Simulation summary

At the r2SCAN+U level, La2TbTiO6 (Pmmm) shows a mean atomic volume of 15.5 Å³ per atom.